First-principles data

1. CoNiGe (P-62m, no. 189), (10-10) face, t_film = 5.7 Å: HSE06 magnetic moment 0.73 Bohr magnetons per atom
2. BaSrNiMoO6 (F-43m, no. 216): r2SCAN+rVV10 magnetic moment 0.20 Bohr magnetons per atom